Relaxed structures from a DFT study of interstitial H near the interface of amorphous ZrO2 on amorphous Al2O3

They can include metastable forms and reference structures, such as a clean host or a free molecule. Learned potentials proposed many of the starting structures, and made any amorphous part.

A periodic cell (Al52HO158Zr40, charge -1), relaxed in r2SCAN:
251
Lattice="11 0 0 0 11 0 0 0 23.5601" pbc="T T T"
O 0.713 4.521 0.068
Zr 0.03 6.535 0.168
Zr 1.119 9.472 0.315
O 2.314 0.147 0.501
Zr 4.618 2.243 0.454
O 9.618 3.114 0.533
O 3.887 5.368 0.473
O 6.985 7.196 0.498
Zr 8.125 1.832 0.839
O 9.895 8.18 0.985
Zr 7.941 8.867 1.034
Zr 4.412 10.004 1.033
O 1.378 7.634 1.424
O 4.33 7.737 1.439
O 8.502 10.929 1.374
O 0.802 1.902 1.646
O 7.442 4.943 1.59
O 6.223 9.77 1.77
Zr 5.383 5.729 1.941
O 4.317 1.03 1.995
O 5.01 3.636 2.029
O 10.234 5.776 2.066
Zr 0.072 3.843 2.236
O 0.576 9.94 2.241
O 2.007 4.176 2.497
O 6.939 1.635 2.594
O 3.178 9.815 2.643
Zr 1.998 0.584 2.747
Zr 10.641 8.119 2.913
O 8.475 8.952 3.089
Zr 2.999 7.867 3.26
Zr 8.311 5.296 3.408
O 3.934 6.087 3.396
O 6.676 6.682 3.364
Zr 7.372 10.776 3.368
O 9.378 3.491 3.532
Zr 5.146 2.383 3.651
O 1.256 6.983 3.891
O 3.266 1.554 4.109
H 0.432 4.632 4.075
O 6.897 3.931 4.237
O 8.982 0.621 4.282
Zr 2.454 4.794 4.298
O 9.457 6.935 4.31
O 0.952 0.702 4.465
O 6.112 9.595 4.494
O 4.337 3.898 4.728
O 0.023 8.996 4.79
Zr 7.514 7.932 4.88
Zr 8.322 2.463 5.042
O 3.444 8.405 5.119
O 6.426 1.48 5.179
Zr 10.394 10.767 5.547
O 1.754 3.296 5.577
O 7.568 5.973 5.702
Zr 0.188 7.089 5.743
O 8.62 9.447 5.761
Zr 2.344 1.36 5.978
Zr 5.806 4.767 5.993
O 1.773 5.822 6.086
Zr 4.802 9.412 6.175
O 4.184 0.384 6.298
O 10.063 1.926 6.263
O 10.257 5.432 6.499
O 4.342 6.035 6.593
O 6.478 8.271 6.638
O 7.811 3.487 6.718
O 1.325 10.805 6.775
O 4.918 3.236 7.188
Zr 0.765 4.118 7.175
Zr 5.792 1.356 7.431
O 1.032 8.007 7.367
O 7.811 0.747 7.575
Zr 8.483 5.303 7.595
O 9.97 10.42 7.613
Zr 2.919 6.859 7.68
Zr 7.879 9.499 7.674
O 1.636 2.333 7.895
O 6.454 5.264 8.011
O 8.886 7.523 7.966
O 3.699 8.754 7.966
O 5.85 10.299 7.974
Zr 9.546 1.589 8.23
O 10.057 3.712 8.417
Zr 0.777 9.798 8.439
O 1.602 5.402 8.519
O 3.98 0.971 8.887
Zr 5.113 4.188 9.027
O 6.182 2.373 9.236
O 0.051 0.755 9.507
O 4.117 6.036 9.457
Zr 4.317 10.031 9.544
O 8.621 5.542 9.633
O 8.482 9.524 9.666
Zr 2.249 1.75 9.776
O 3.232 3.622 9.793
O 2.195 10.39 9.849
Zr 9.423 7.483 9.979
O 0.076 8.688 10.049
O 8.94 2.155 10.112
O 5.821 8.487 10.16
O 2.301 7.397 10.279
Zr 2.144 5.323 10.486
Zr 9.632 4.034 10.614
O 0.833 3.71 10.661
O 5.783 10.95 10.75
Zr 5.626 1.898 11.135
O 5.629 4.051 11.074
O 10.664 6.071 11.111
Zr 4.514 7.256 11.089
Zr 7.269 9.667 11.248
Zr 10.184 0.819 11.432
O 3.702 1.609 11.464
O 3.696 9.091 11.479
O 8.403 7.866 11.645
Zr 1.576 8.936 11.565
O 1.284 1.417 11.771
O 8.2 0.391 11.982
O 8.278 4.458 12.182
O 3.252 5.91 12.213
O 6.174 6.555 12.243
O 10.175 2.688 12.272
Al 6.554 4.824 12.295
O 10.941 10.088 12.306
Al 0.879 3.153 12.378
Al 2.737 1.215 12.917
Al 10.784 6.276 12.88
O 6.469 2.14 12.97
O 1.151 7.448 13.041
O 0.662 4.763 13.236
Al 7.536 7.363 13.161
O 6.949 9.115 13.227
O 2.116 10.461 13.41
Al 8.124 1.366 13.543
O 2.227 2.897 13.549
O 9.115 6.34 13.716
O 4.252 0.641 13.834
Al 2.753 6.593 13.811
O 9.807 0.725 13.904
O 6.633 4.627 14.065
Al 8.423 4.566 14.144
Al 0.316 10.67 14.058
O 3.563 8.189 14.161
Al 5.619 1.543 14.417
Al 3.582 10.013 14.436
O 8.666 2.837 14.484
O 4.383 5.862 14.675
O 7.029 0.495 14.756
Al 1.527 4.077 14.843
O 6.771 7.3 14.934
Al 6.855 9.729 14.878
O 0.866 1.196 15.071
Al 10.235 2.118 15.104
Al 4.915 7.53 15.194
Al 5.409 4.619 15.314
O 1.948 5.823 15.259
O 10.825 9.64 15.411
O 10.844 3.824 15.522
O 5.185 9.502 15.47
O 5.216 2.82 15.583
O 8.232 9.177 15.839
O 8.434 5.213 15.978
O 3.059 10.788 15.962
Al 8.213 7.3 16.079
Al 2.186 1.329 16.224
O 2.392 3.184 16.173
O 9.984 7.079 16.397
O 9.668 1.226 16.527
Al 9.332 10.426 16.539
Al 10.242 5.181 16.623
Al 0.053 8.455 16.698
O 4.312 7.359 16.856
Al 2.25 6.245 16.996
O 5.849 4.895 17.066
Al 4.343 10.292 17.178
Al 5.496 2.401 17.346
O 1.626 7.918 17.345
O 5.288 0.725 17.477
Al 7.634 4.665 17.512
O 7.241 2.85 17.554
O 0.702 5.517 17.57
O 7.363 7.152 17.667
Al 8.52 1.667 17.753
O 10.336 9.693 17.827
O 8.012 10.993 17.785
O 2.445 1.533 17.936
Al 2.51 3.375 17.968
Al 5.619 7.615 17.988
O 9.559 4.361 18.111
O 3.167 5.173 18.081
O 5.535 9.336 18.205
O 2.972 10.065 18.401
O 4.374 3.152 18.57
Al 4.874 4.969 18.626
Al 2.127 8.654 18.88
Al 6.88 10.253 18.87
O 1.133 3.545 19.139
Al 0.12 5.056 19.245
O 9.145 2.042 19.328
O 7.603 5.126 19.258
O 5.303 6.575 19.339
Al 2.652 0.507 19.445
Al 8.031 6.968 19.429
Al 10.663 10.369 19.437
O 9.761 6.835 19.64
O 0.828 0.623 19.745
O 7.692 8.865 19.65
Al 8.788 3.826 19.772
O 0.67 8.978 19.841
O 1.106 6.213 20.244
O 3.027 7.908 20.175
O 6.68 0.425 20.26
Al 0.945 2.303 20.388
O 5.296 4.423 20.425
O 2.705 2.006 20.466
Al 3.928 3.218 20.601
Al 0.003 7.551 20.618
O 9.421 10.774 20.593
Al 8.245 1.271 20.711
O 10.22 4.227 20.742
O 3.715 10.648 20.758
O 7.776 3.015 21.002
Al 2.684 6.303 21.04
Al 5.768 6.057 21.112
O 7.278 6.987 21.128
Al 7.236 8.718 21.348
Al 3.958 8.902 21.345
Al 5.253 0.298 21.438
O 2.951 4.532 21.381
O 5.028 2.217 21.589
O 5.649 9.378 21.637
Al 6.349 3.438 21.835
O 4.389 6.947 21.881
O 0.403 2.393 22.091
O 0.085 8.074 22.312
Al 9.461 10.638 22.356
O 8.435 1.048 22.491
O 6.431 5.057 22.513
Al 10.324 3.854 22.564
O 8.33 9.302 22.587
O 2.038 6.411 22.757
O 9.383 5.509 22.928
O 3.16 8.892 23.034
O 0.019 10.944 23.054
O 5.094 0.345 23.22
Al 2.498 4.543 23.173
O 2.745 2.761 23.436
Al 1.238 1.539 23.482
O 6.556 2.708 23.501
Al 7.727 5.681 23.527
Al 3.546 7.089 23.515

A periodic cell (Al52HO158Zr40, charge +1), relaxed in HSE06:
251
Lattice="11 0 0 0 11 0 0 0 23.5601" pbc="T T T"
O 0.747 4.492 0.126
Zr 0.036 6.514 0.211
Zr 1.148 9.458 0.293
O 2.343 0.118 0.489
Zr 4.633 2.227 0.464
O 9.622 3.043 0.519
O 3.908 5.314 0.495
O 7.015 7.189 0.481
Zr 8.089 1.792 0.783
O 9.868 8.113 1.035
Zr 7.942 8.84 1.021
Zr 4.411 9.962 1.028
O 8.488 10.924 1.382
O 1.338 7.656 1.456
O 4.324 7.672 1.468
O 0.941 1.934 1.604
O 7.432 4.926 1.558
O 6.214 9.731 1.755
O 4.202 1.015 2.031
Zr 5.388 5.653 1.971
O 4.963 3.568 2.101
O 10.214 5.673 2.065
Zr 0.021 3.743 2.154
O 0.596 9.996 2.224
O 6.838 1.575 2.524
O 3.167 9.76 2.63
Zr 2.064 0.57 2.735
Zr 10.672 8.253 2.924
O 8.496 8.985 3.089
O 1.596 4.225 3.189
Zr 8.389 5.344 3.303
Zr 3.009 7.823 3.261
Zr 7.397 10.771 3.317
O 3.937 6.012 3.411
O 6.743 6.668 3.357
O 9.546 3.543 3.579
Zr 5.069 2.209 3.663
O 1.202 7.131 3.941
O 0.622 0.963 4.226
O 7.081 4.018 4.236
O 8.896 0.661 4.344
O 3.181 1.457 4.265
O 9.476 6.994 4.306
O 6.187 9.609 4.496
H 0.738 1.846 4.602
Zr 2.763 4.788 4.666
O 4.503 3.794 4.753
O 0.039 9.139 4.806
Zr 7.546 7.948 4.876
Zr 8.36 2.542 5.05
O 3.57 8.344 5.082
O 6.464 1.588 5.17
Zr 10.338 10.839 5.565
Zr 0.151 7.19 5.749
O 1.885 3.277 5.8
O 7.527 6.062 5.813
O 8.679 9.434 5.802
Zr 5.94 4.693 6.016
O 1.697 5.858 6.084
O 4.428 0.373 6.22
Zr 4.87 9.402 6.169
O 10.063 2.018 6.268
Zr 2.702 1.464 6.542
O 10.227 5.493 6.486
O 4.208 5.813 6.502
O 7.718 3.512 6.724
O 6.521 8.327 6.657
O 1.422 10.984 6.715
O 4.862 3.145 7.193
Zr 0.688 4.185 7.224
O 1.102 8.079 7.331
Zr 5.953 1.37 7.376
O 7.925 0.767 7.574
Zr 8.461 5.391 7.641
O 10.059 10.471 7.608
Zr 2.934 6.843 7.671
Zr 7.915 9.528 7.694
O 3.76 8.73 7.945
O 6.415 5.208 8.034
O 8.911 7.55 7.99
O 5.893 10.362 8.006
O 1.409 2.414 8.058
Zr 9.657 1.632 8.269
O 9.98 3.796 8.418
Zr 0.828 9.83 8.428
O 1.578 5.452 8.515
O 3.639 0.982 8.558
Zr 5.05 4.124 9.027
O 6.066 2.289 9.255
O 4.098 6.021 9.416
Zr 4.308 10.051 9.521
O 0.06 0.736 9.567
O 8.607 5.608 9.656
O 8.47 9.537 9.673
O 3.184 3.634 9.796
Zr 2.15 1.786 9.852
O 2.204 10.383 9.858
Zr 9.43 7.524 10.005
O 0.102 8.72 9.986
O 8.978 2.178 10.096
O 5.785 8.525 10.132
O 2.308 7.402 10.26
Zr 2.13 5.348 10.491
Zr 9.61 4.077 10.64
O 0.817 3.74 10.675
O 5.736 10.976 10.691
O 5.622 4.021 11.06
O 10.649 6.099 11.116
Zr 4.494 7.267 11.051
Zr 5.64 1.898 11.204
Zr 7.226 9.682 11.236
O 3.695 1.564 11.393
O 3.689 9.093 11.431
Zr 10.146 0.844 11.484
O 8.387 7.913 11.639
Zr 1.576 8.951 11.553
O 1.264 1.444 11.797
O 8.142 0.428 11.962
O 8.249 4.462 12.156
O 3.254 5.931 12.183
O 6.159 6.569 12.195
O 10.162 2.73 12.261
Al 6.531 4.839 12.28
O 10.949 10.104 12.283
Al 0.863 3.185 12.397
Al 2.738 1.228 12.909
Al 10.782 6.295 12.89
O 6.451 2.16 13.017
O 1.153 7.465 13.012
Al 7.516 7.374 13.144
O 0.667 4.789 13.238
O 6.919 9.133 13.196
O 2.119 10.474 13.39
O 2.232 2.915 13.536
Al 8.1 1.375 13.561
O 9.1 6.342 13.692
O 4.248 0.66 13.814
O 9.814 0.753 13.841
Al 2.761 6.6 13.804
O 6.624 4.658 14.049
Al 8.409 4.582 14.144
O 3.558 8.201 14.145
Al 0.321 10.68 14.051
Al 3.577 10.024 14.432
Al 5.607 1.536 14.462
O 8.661 2.85 14.471
O 4.384 5.879 14.657
O 7.023 0.483 14.753
Al 1.526 4.087 14.851
O 6.77 7.335 14.915
Al 6.847 9.711 14.868
O 0.853 1.203 15.063
Al 10.228 2.131 15.094
Al 4.904 7.547 15.188
Al 5.406 4.637 15.31
O 1.952 5.832 15.254
O 10.815 9.652 15.398
O 10.837 3.834 15.514
O 5.172 9.513 15.454
O 5.212 2.842 15.585
O 8.228 9.179 15.833
O 8.427 5.224 15.975
O 3.055 10.801 15.954
Al 8.213 7.305 16.074
Al 2.172 1.333 16.224
O 2.38 3.181 16.171
O 9.986 7.087 16.381
O 9.629 1.221 16.49
Al 9.323 10.422 16.541
Al 10.235 5.189 16.624
Al 0.055 8.463 16.685
O 4.329 7.364 16.851
Al 2.233 6.248 16.994
O 5.845 4.899 17.065
Al 4.342 10.304 17.172
Al 5.492 2.42 17.345
O 1.622 7.924 17.349
O 5.284 0.744 17.44
Al 7.63 4.681 17.519
O 7.236 2.863 17.556
O 0.691 5.524 17.573
Al 8.504 1.667 17.738
O 7.373 7.142 17.669
O 10.348 9.701 17.817
O 8.016 10.988 17.798
O 2.431 1.534 17.935
Al 2.503 3.377 17.962
Al 5.63 7.619 17.984
O 9.553 4.375 18.115
O 3.159 5.175 18.065
O 5.54 9.344 18.191
O 2.978 10.065 18.407
O 4.361 3.158 18.57
Al 4.861 4.977 18.611
Al 2.123 8.656 18.887
Al 6.884 10.241 18.874
O 1.135 3.554 19.139
Al 0.116 5.061 19.249
O 9.133 2.036 19.313
O 7.603 5.123 19.273
O 5.302 6.573 19.335
Al 2.648 0.505 19.442
Al 8.037 6.96 19.439
Al 10.667 10.367 19.428
O 9.763 6.828 19.677
O 7.678 8.852 19.66
O 0.827 0.621 19.751
Al 8.787 3.815 19.767
O 0.663 8.974 19.855
O 3.018 7.91 20.194
O 6.673 0.404 20.271
O 1.103 6.206 20.27
Al 0.951 2.305 20.373
O 5.302 4.409 20.414
O 2.708 1.997 20.465
Al 3.935 3.206 20.577
Al 0.01 7.546 20.643
O 9.423 10.769 20.585
Al 8.24 1.256 20.692
O 10.224 4.197 20.746
O 3.715 10.637 20.779
O 7.784 2.995 21.008
Al 2.688 6.303 21.042
Al 5.778 6.045 21.09
O 7.281 6.984 21.141
Al 3.965 8.896 21.349
O 2.963 4.53 21.361
Al 7.234 8.715 21.357
Al 5.25 0.29 21.456
O 5.024 2.206 21.595
O 5.65 9.374 21.68
Al 6.342 3.433 21.806
O 4.394 6.924 21.88
O 0.441 2.393 22.094
Al 9.479 10.624 22.338
O 0.116 8.051 22.357
O 8.426 1.016 22.483
O 6.44 5.045 22.491
Al 10.339 3.832 22.556
O 8.348 9.29 22.596
O 2.056 6.378 22.79
O 9.414 5.478 22.95
O 0.04 10.916 23.046
Al 2.522 4.53 23.127
O 3.182 8.86 23.06
O 5.093 0.345 23.26
Al 1.301 1.523 23.444
O 2.795 2.762 23.424
O 6.536 2.714 23.495
Al 7.732 5.677 23.488
Al 3.586 7.043 23.514

A periodic cell (Al52HO158Zr40, charge +1), relaxed in HSE06:
251
Lattice="11 0 0 0 11 0 0 0 23.5601" pbc="T T T"
O 0.697 4.501 0.139
Al 3.297 7.104 0.058
Zr 0.027 6.549 0.158
Zr 4.604 2.251 0.43
Zr 1.104 9.447 0.377
O 9.596 3.076 0.51
O 3.732 5.377 0.538
O 7.155 7.247 0.504
O 2.298 0.147 0.555
Zr 8.097 1.801 0.803
Zr 8.073 8.886 1.049
Zr 4.489 9.932 0.981
O 10.127 8.292 1.072
O 1.66 7.549 1.261
O 4.385 7.716 1.401
O 8.544 10.952 1.431
O 7.417 4.969 1.608
O 0.86 1.932 1.675
O 6.304 9.759 1.709
Zr 5.325 5.731 1.898
O 4.265 1.079 2.004
O 4.968 3.643 2.029
Zr 10.97 3.827 2.13
O 10.228 5.848 2.108
O 0.804 9.829 2.395
O 6.905 1.617 2.589
O 3.35 9.826 2.626
Zr 2.128 0.553 2.674
O 1.556 4.279 3.116
Zr 10.666 8.029 3.078
O 8.494 8.937 3.117
Zr 2.993 7.894 3.208
Zr 7.381 10.768 3.332
Zr 8.261 5.322 3.417
O 3.921 6.097 3.374
O 6.65 6.681 3.378
Zr 5.113 2.358 3.625
O 9.468 3.545 3.557
O 1.284 7.044 3.886
O 3.227 1.49 4.158
O 6.928 3.938 4.235
O 8.941 0.644 4.301
H 0.336 1.783 4.288
O 0.78 0.936 4.407
O 9.404 6.944 4.39
O 6.127 9.625 4.49
Zr 2.622 4.985 4.613
O 4.358 3.882 4.721
Zr 7.463 7.944 4.875
O 10.95 8.964 4.937
Zr 8.281 2.479 5.042
O 3.5 8.441 5.067
O 6.38 1.536 5.2
Zr 10.294 10.747 5.601
O 1.773 3.382 5.656
O 7.518 5.985 5.713
O 8.578 9.48 5.774
Zr 5.803 4.763 6.001
Zr 2.354 1.417 6.076
Zr 10.884 7.151 6.103
O 1.592 5.931 6.177
Zr 4.776 9.454 6.157
O 10.003 1.912 6.269
O 10.213 5.173 6.309
O 4.125 0.428 6.361
O 4.15 5.924 6.458
O 7.745 3.467 6.715
O 6.476 8.326 6.65
O 1.244 10.863 6.672
O 4.877 3.28 7.214
Zr 0.75 4.14 7.24
O 1.116 8.117 7.443
Zr 5.751 1.435 7.464
Zr 8.505 5.246 7.536
O 7.78 0.795 7.614
Zr 7.782 9.688 7.622
O 9.921 10.467 7.639
Zr 2.878 6.908 7.702
O 9.433 7.27 7.68
O 1.641 2.321 7.918
O 3.767 8.75 7.948
O 5.817 10.369 7.938
O 6.435 5.299 7.962
Zr 9.547 1.622 8.258
O 10.04 3.721 8.425
Zr 0.768 9.891 8.468
O 1.568 5.454 8.553
O 4.039 1.035 8.947
Zr 5.126 4.241 9.048
O 6.205 2.442 9.225
O 4.115 6.073 9.443
O 0.03 0.769 9.51
O 8.37 9.235 9.489
Zr 4.337 10.057 9.548
O 8.618 5.576 9.561
Zr 2.284 1.803 9.825
O 3.247 3.659 9.783
O 2.22 10.452 9.782
Zr 9.488 7.432 9.927
O 0.075 8.737 10.019
O 8.956 2.178 10.12
O 5.781 8.522 10.172
O 2.301 7.41 10.284
Zr 2.162 5.342 10.5
Zr 9.62 4.056 10.628
O 0.861 3.73 10.65
O 5.853 10.963 10.704
Zr 5.617 1.902 11.101
O 5.616 4.055 11.073
O 10.657 6.074 11.095
Zr 4.492 7.293 11.095
Zr 7.3 9.618 11.209
O 3.669 9.131 11.441
Zr 10.216 0.86 11.464
O 3.708 1.625 11.479
O 8.479 7.857 11.604
Zr 1.571 8.944 11.581
O 1.306 1.446 11.759
O 8.258 0.323 11.921
O 8.267 4.47 12.129
O 10.196 2.741 12.246
O 3.27 5.931 12.2
O 6.192 6.577 12.195
Al 6.549 4.844 12.276
O 10.978 10.117 12.285
Al 0.898 3.186 12.377
Al 2.744 1.226 12.939
O 6.482 2.095 12.915
Al 10.792 6.283 12.872
O 1.15 7.467 13.006
Al 7.576 7.349 13.126
O 0.704 4.794 13.214
O 6.984 9.101 13.164
O 2.123 10.475 13.413
Al 8.126 1.338 13.503
O 2.215 2.896 13.562
O 9.127 6.313 13.686
O 4.253 0.65 13.838
O 9.844 0.761 13.832
Al 2.781 6.586 13.817
O 6.639 4.637 14.035
Al 8.424 4.562 14.141
O 3.571 8.193 14.136
Al 0.331 10.68 14.066
Al 5.638 1.535 14.399
O 8.657 2.826 14.435
Al 3.591 10.02 14.442
O 7.043 0.464 14.701
O 4.404 5.879 14.659
Al 6.864 9.693 14.838
Al 1.525 4.079 14.855
O 6.794 7.331 14.905
O 0.851 1.191 15.098
Al 10.222 2.121 15.09
Al 4.924 7.548 15.19
Al 5.423 4.629 15.3
O 1.966 5.822 15.251
O 5.193 9.498 15.433
O 10.808 9.64 15.394
O 5.237 2.832 15.547
O 10.824 3.834 15.487
O 8.225 9.183 15.839
O 8.427 5.209 15.971
O 3.061 10.787 15.963
Al 8.201 7.318 16.097
Al 2.184 1.326 16.238
O 2.383 3.179 16.18
O 9.974 7.083 16.39
O 9.609 1.22 16.49
Al 9.317 10.422 16.548
Al 10.23 5.187 16.613
Al 0.05 8.459 16.685
O 4.332 7.367 16.851
Al 2.243 6.24 16.994
O 5.845 4.886 17.06
Al 4.344 10.315 17.184
Al 5.492 2.428 17.321
O 1.617 7.913 17.341
O 5.28 0.756 17.434
O 7.236 2.855 17.532
Al 7.632 4.662 17.508
O 0.703 5.493 17.54
Al 8.49 1.657 17.748
O 7.35 7.159 17.68
O 10.352 9.705 17.815
O 8.019 10.975 17.823
O 2.462 1.536 17.945
Al 2.516 3.379 17.97
Al 5.611 7.633 18.004
O 9.565 4.375 18.115
O 3.174 5.174 18.075
O 5.539 9.359 18.2
O 2.972 10.064 18.402
O 4.388 3.168 18.59
Al 4.885 4.984 18.627
Al 2.12 8.652 18.877
Al 6.889 10.232 18.907
O 1.144 3.537 19.144
Al 0.125 5.037 19.218
O 9.091 2.06 19.325
O 7.589 5.111 19.251
Al 2.663 0.496 19.45
O 5.295 6.584 19.361
Al 10.675 10.375 19.424
Al 7.99 6.949 19.462
O 9.716 6.847 19.676
O 7.64 8.838 19.713
O 0.839 0.624 19.753
Al 8.783 3.835 19.776
O 0.662 8.979 19.843
O 1.104 6.227 20.171
O 3.026 7.912 20.171
O 6.671 0.412 20.291
Al 0.977 2.298 20.39
O 2.728 1.988 20.476
O 5.32 4.431 20.458
Al 3.952 3.208 20.572
Al 10.995 7.542 20.603
O 9.43 10.796 20.575
Al 8.229 1.28 20.716
O 10.226 4.229 20.74
O 3.733 10.621 20.767
Al 2.673 6.298 20.999
O 7.807 3.04 21.067
Al 5.698 6.076 21.174
O 7.241 6.954 21.18
O 2.956 4.517 21.339
Al 7.222 8.688 21.418
Al 3.944 8.87 21.378
Al 5.246 0.286 21.456
O 5.032 2.225 21.609
O 5.637 9.358 21.748
Al 6.343 3.467 21.843
O 4.299 6.942 21.936
O 0.414 2.4 22.097
O 0.055 8.048 22.316
Al 9.499 10.637 22.319
O 8.428 1.012 22.499
Al 10.31 3.844 22.54
O 6.358 5.071 22.604
O 8.388 9.295 22.6
O 1.932 6.333 22.662
O 9.399 5.488 22.96
O 3.097 8.912 23.047
Al 2.464 4.532 23.101
O 0.028 10.938 23.094
O 5.076 0.366 23.242
O 2.734 2.765 23.438
Al 1.23 1.534 23.489
O 6.541 2.707 23.515
Al 7.729 5.684 23.53
